Computed values

With r2SCAN+rVV10, we obtain for Ti(Hf) substitutional point defect at the 180° domain wall with (010) wall plane in FE orthorhombic Pca2_1 HfO$_{2}$ (with the tetragonal pattern reversed and the polar layers in register, which is locally Pbca, charge 0, defect at (0, 0, 0) of the non-polar parent's cell, one defect per 53 Å² of wall) a shortest Ti bond length at the most stable site at the domain wall of 1.88 Å, a Bader charge on Ti at the lowest-energy domain-wall site of 2.36 e, a distance from Ti to its nearest bonded neighbour in the preferred domain of 1.87 Å and a Bader partial charge of the titanium atom in its preferred domain of 2.36 e.